Simulation summary

| crystal | system | functional | remark | result |
|---|---|---|---|---|
| freestanding HfO2 membrane with (110) faces and 12 cation layers, derived from the tetragonal P42/nmc polymorph | indexed with a = 3.6 Å, b = 3.6 Å, c = 5.2 Å, no adsorbates | r2SCAN+rVV10 | not checked against measurements; it may have no barrier to the lower form; only metastable | mean cation Bader charge in cation layer 1 (counted from the surface, mean of both faces) 2.58 e; mean cation Bader charge in cation layer 2 (counted from the surface, mean of both faces) 2.65 e; mean cation Bader charge in cation layer 3 (counted from the surface, mean of both faces) 2.67 e; mean cation Bader charge in cation layer 4 (counted from the surface, mean of both faces) 2.67 e; mean cation Bader charge in cation layer 5 (counted from the surface, mean of both faces) 2.67 e; mean cation Bader charge in cation layer 6 (counted from the surface, mean of both faces) 2.67 e |
| vacuum-separated Hf0.5Zr0.5O2 (111) slab containing 5 cation planes and constructed from the non-centrosymmetric orthorhombic structure (space group Pca2_1) | polarization along the c axis, alternating Hf/Zr layers, coverage of 1 HCl per 45 Å² on each surface | r2SCAN+rVV10 | not checked against measurements | mean cation Bader charge in cation layer 1 (counted from the polarization's positive face) 2.65 e; mean cation Bader charge in cation layer 2 (counted from the polarization's positive face) 2.67 e; mean cation Bader charge in cation layer 3 (counted from the polarization's positive face) 2.67 e; mean cation Bader charge in cation layer 4 (counted from the polarization's positive face) 2.67 e; mean cation Bader charge in cation layer 5 (counted from the polarization's positive face) 2.65 e |
| a free-standing (001) film of 2 cation layers cut from polar orthorhombic (Pca21) ZrO2 | polar axis c, with 1 × (OH⁻ added on the positive face and H⁺ added on the negative face) per 27 Å² cell | r2SCAN+rVV10 | not checked against measurements; it may have no barrier to the lower form; only metastable | mean cation Bader charge in cation layer 1 (counted from the polarization's positive face) 2.63 e; mean cation Bader charge in cation layer 2 (counted from the polarization's positive face) 2.63 e |